Computed values

Within LDA (VWN), Ru2Pt (P63/mmc) (on the lattice of Ru2Ni) is found to have a density of states within about 0.2 eV of the Fermi level of 0.968 states/eV per atom.

monoclinic BaBiO₃ (C2/m, no. 12) (+2% (100) biaxial strain) was studied in DFT-PBEsol, where its density of states within about 0.2 eV of the Fermi level equals 0.038 states/eV per atom.